compound, symmetry, system, functional, remark, result
reaction Mo((CH3)3CN)2Cl2* → Mo((CH3)3CN)2Cl* + Cl* on Mo(110) precovered with 6.8 Cl per nm², -, 1.75 nm² of surface per periodic cell, rev-vdW-DF2, this method missed its lab check on clean surfaces' barriers; a ligand has nearly left the adsorbed molecule; an earlier saddle may be higher, activation energy from the adsorbed reactant 0.30 eV
amorphous InGaZnO₄ generated with a cooling rate of 270 K/ps, -, "O atom (neighbours Ga at 1.99 Å (which has 5 O), In at 2.06 Å (4 O), In at 2.07 Å (5 O); 3.16 Å from the defect) at an O vacancy (charge 0; the missing O was bonded to 2 In, 1 Ga and 1 Zn; nearest metals Zn at 1.8 Å, In at 1.9 Å, In at 2.7 Å, Ga at 3.3 Å and Ga at 3.5 Å), spectrum broadened by 1 eV, photon energies calibrated using the experimental ZnO peak", r2SCAN with a full core hole, not checked against measurements; a learned potential made the glass; includes a lasting rearrangement of the glass, X-ray absorption cross-section σ at O K-edge peak 1 of 3 0.98 Mb; oxygen K-edge photoabsorption cross section at peak 2 of 3 0.71 Mb; O K-edge absorption cross section at the 3rd of 3 peaks 0.62 Mb
zirconium diboride, No. 191, "Ge-on-B substitution, rich limits from the elemental reference phases or the onset of spontaneous vacancy formation, neglecting secondary compound phases", PBEsol on r2SCAN geometries, not checked against measurements; may not be converged with the cell's size, "solution energy of Ge under Zr-rich conditions, relative to bulk Ge 1.48 eV; solution energy of Ge under B-rich conditions, relative to bulk Ge 3.10 eV"
ZrO₂ in the tetragonal P42/nmc phase with 12.5% titanium substitution on the cation sublattice, -, "film constrained in plane to the (111) net of the polar phase, biaxially strained by +2%, own lowest-energy orientation, alloy modeled by one Zr₂₈Ti₄O₆₄ SQS", LDA, "the same calculation in r2SCAN+rVV10 missed its lab check; the polar phase is strongly distorted; the tetragonal cell is distorted, and is tetragonal only on average", energy relative to the polar o-phase (Pca2_1) film -2.0 meV per formula unit
reaction Ru(Me-amd)2(CO)2* → Ru(Me-amd)(CO)2* + Me-amd* on Ru(0001) precovered with 7.5 O per nm², -, "1.59 nm² cell, Me-amd: N,N'-dimethylacetamidinate", RPBE//rev-vdW-DF2, "the barrier may be far too high, as the path may not begin at the reactant's lowest pose; the clean surface was searched harder than the layer; it binds differently on the clean surface", "transition-state energy relative to that on the clean surface, both referenced to the gas phase 2.78 eV"
amorphous indium-gallium oxide (2:1 In:Ga), -, "In atom (with a share of the trapped electrons; neighbours O at 2.18, 2.24, 2.25 and 2.36 Å; nearest metal In at 3.08 Å; 1.6 Å from the defect) at an O vacancy holding one H (charge -1; as H on metal; the missing O was bonded to 2 In and 2 Ga; nearest metals In at 1.6 Å, In at 2.0 Å, Ga at 2.2 Å, Ga at 3.0 Å and Ga at 3.3 Å)", r²SCAN, "not checked against measurements; a learned potential made the glass; it may ionize in a larger cell; metals trap two of the electrons, and in HSE06 such forms are almost never as stable as charge +1; includes a lasting rearrangement of the glass; without the cell's charged background, about 0.2 eV higher per unit of positive charge; with the core hole its sign may differ", "In 1s binding energy shift in the initial-state approximation, relative to the In mean in the pristine film 0.03 eV; initial-state In 1s core-level shift (CLS) from the same atom's binding energy in the pristine structure 0.12 eV"
isolated slab with 6 metal-atom layers built from bulk ferroelectric Pca21 ZrO₂ in the (111) orientation, -, "polar axis c, with 1 × (OH⁻ added on the positive face and H⁺ added on the negative face), doped with 1 Al for Zr and 1 interstitial H per 46 Å² cell, dopants in the outermost cation layer at the polarization's negative face", r2SCAN on r2SCAN+rVV10 geometries, the same calculation in r2SCAN+rVV10 missed its lab check; includes a lasting rearrangement of the host, segregation energy relative to the film center (negative = favorable) -1.126 eV per Al
chlorinated (0001) surface of α-Al₂O₃ carrying 5.1 terminal (singly bonded) Cl and 5.1 bridging OH per nm², -, "C atom (in C4H13N2Si; bonded to 3 H and N; C-N 1.45 Å; one of 2 alike) of the adsorbed product of the step O-H* + SiH(NMe2)3 → O-SiH(NMe2)2* + HNMe2, adsorbed at a surface density of 0.73 × 10¹⁴ per cm²", r2SCAN ΔSCF on r2SCAN+rVV10 geometries, not checked against measurements; the product may have lower forms, "C 1s core-electron binding energy shift (ΔCEBE) from C attached to 3 H and one N in gaseous (Me2N)3SiH 0.96 eV; C 1s XPS binding energy shift due to initial-state effects, relative to C attached to 3 H and N in 3DMAS vapor 1.87 eV; final-state (screening) part of the C 1s shift relative to C bonded to 3 H and N in gaseous SiH(NMe2)3 -0.91 eV"
isolated Fe adatom on single-layer WS₂, -, -, r2SCAN+rVV10, -, "shortest interatomic distance to S at the top of the lowest hopping barrier 2.09 Å; saddle-point height over the outermost atom of the clean surface, lowest-energy hopping path 1.21 Å; QTAIM (Bader) charge at the saddle point of the lowest-barrier hop 0.67 e; size of the adatom's Hirshfeld spin moment at the activated state of the easiest hop 2.37 Bohr magnetons"
bare W(110), -, "surface W atom (bonded to 10 W, and to Cl of the adsorbate; level with the adsorbate-free surface's top heavy atom; one of 6 alike) beside reacted SOCl2 (split into S (on W), O (on W) and 2 × Cl (on W)), coverage 0.88 per nm²", RPBE ΔSCF on r2SCAN+rVV10 geometries, "its lab check passed, but had no case like this; other products may be lower", "W 4f7/2 core-level binding energy (CLBE, Fermi-level reference, aligned to one measured peak) 31.22 eV; ΔBE(W 4f7/2) vs. the substrate peak -0.17 eV"
reaction Al(CH3)2Cl* → Al(CH3)Cl* + CH3* on Al-terminated RuAl(100) precovered with 3.1 (Cp) per nm², -, 1.61 nm² of surface per periodic cell, r2SCAN+rVV10//rev-vdW-DF2, the same calculation in rev-vdW-DF2 missed its lab check on clean surfaces' barriers; the saddle has no imaginary mode on a rigid slab; any barrier to entering the layer is left out, apparent activation energy relative to the gas-phase reactant 0.57 eV
"aqueous conversion of [Ca(C6H6O7)(H2O)5] (dodecahedral, singlet, ligand bound by 1 alcohol OH and 2 carboxyl O, protonated at carboxyl O and coordinated alcohol O) to [Ca(C6H6O7)(H2O)6] (capped octahedral, singlet, ligand bound by 1 carboxyl O, protonated at alcohol O and carboxyl O)", -, "balanced by liquid water; ligand, in any protonation state: citrate", r2SCAN-D4/SMD//B3LYP-D4 with no outer waters, not checked against measurements, Gibbs energy change under standard-state conditions at 25 °C 12.2 kJ mol⁻¹
BN, P63/mmc, "layered hexagonal structure, in shear on (0001) along [2-1-10], other stresses relaxed", r2SCAN+rVV10, -, normal strain εn across the shear plane at γ = 14% 1.1 %
Cl-modified Al(111) (7.3 Cl nm⁻² added to the bare surface), -, "recoil ejection of Cl from the surface, outermost Cl atom with 1 Cl-Al bond to the surface, recoil along the outward surface normal, 0.83 nm² cell, 0 K", r2SCAN molecular dynamics, not checked against measurements, estimated outward translational energy of the desorbed Cl atom after a recoil of 6.661 eV 0.52 eV; estimated outward translational energy of the desorbed Cl atom after a recoil of 7.364 eV 1.50 eV
H at an interstitial site in amorphous In-W-Zn oxide (In:W:Zn = 3:1:2 at. ratio), -, mean over O sites coordinated by 1 In and 1 Zn, r²SCAN, a learned potential made the glass; not checked against measurements, ΔE vs the average O site for the +1 charge state 0.03 eV
bimolecular gas-phase exchange Hf(CH₃)₃F + Al(CH₃)₃ → Hf(CH₃)₄ + Al(CH₃)₂F, -, -, ωB97X-D3(BJ), -, entropy change of the reaction at 298 K and 1 bar -4.4 J/(mol K); vibrational zero-point term in ΔrH -2.5 kJ mol⁻¹